Computed values

| formula | case | method | remark | order of magnitude (log10) of the per-second rate of the lowest-barrier H hop among the metals at 100 °C, charge state -1 | order of magnitude (log10) of the per-second rate of the lowest-barrier H hop among the metals at 250 °C, charge state -1 | order of magnitude (log10) of the per-second rate of the lowest-barrier H hop among the metals at 400 °C, charge state -1 |
|---|---|---|---|---|---|---|
| interstitial H in non-crystalline In2O3 | site mean | HSE06 + transition-state theory with r²SCAN prefactors | a learned potential made the glass; not checked against measurements; in r2SCAN it would probably ionise first at some sites; a larger cell would probably lower r2SCAN's barrier at some sites | 3.4 | 6.2 | 7.7 |